First-principles data

Within r2SCAN+rVV10, CdAl$_{2}$O(BO$_{3}$)$_{2}$ [R32] is found to have an effective mass of electrons of 0.57 mₑ. PbCd(BO$_{3}$)$_{2}$ [R$\bar{3}$] was studied in r2SCAN meta-GGA, where its effective mass of electrons equals 0.54 mₑ. Within r2SCAN+rVV10, LiGeBO$_{4}$ [I$\bar{4}$] is found to have an effective mass of electrons of 0.59 mₑ. Within r2SCAN+rVV10, LiInGeO$_{4}$ [P4$_{1}$22] is found to have an effective mass of electrons of 0.34 mₑ. Cd$_{2}$SnF$_{6}$ [P$\bar{3}$1m] was studied in r2SCAN+rVV10, where its effective mass of electrons equals 0.65 mₑ. Within r2SCAN meta-GGA, PbGeO$_{3}$ [R$\bar{3}$] is found to have an effective mass of electrons of 0.93 mₑ. Within r2SCAN+rVV10, Be$_{2}$Al$_{2}$SnO$_{7}$ [R32] is found to have an effective mass of electrons of 0.57 mₑ. Within r2SCAN+rVV10, HgTi(AsO$_{4}$)$_{2}$ [C2/m] is found to have an effective mass of electrons of 1.84 mₑ. InSnF3 [P-1] was studied in r2SCAN meta-GGA, where its effective mass of electrons equals 0.96 mₑ. Within r2SCAN+rVV10, Tl$_{2}$PdCl$_{3}$F [Amm2] is found to have an effective mass of electrons of 1.01 mₑ. Na$_{2}$SnCl$_{6}$ [R3] was studied in r2SCAN meta-GGA, where its effective mass of electrons equals 1.33 mₑ. tetragonal SnF$_{2}$ was studied in r2SCAN meta-GGA, where its effective mass of electrons equals 0.67 mₑ. Within r2SCAN+rVV10, Mg$_{2}$GaSbO$_{6}$ [R3] is found to have an effective mass of electrons of 0.37 mₑ. Within r2SCAN meta-GGA, Zn3Be2Te5 [C2] is found to have an effective mass of electrons of 0.39 mₑ.